First-principles data

HSE06 predicts that Pb₃Zn₂SeSTe₃ (Cm, monoclinic) (remark: doubtful: it includes the strain energy of another functional's geometry) has an E_mix (ref. Pb₃Zn₂S₂Te₃ and Pb₃Zn₂Se₂Te₃, both Cm) of -2.868 meV/atom.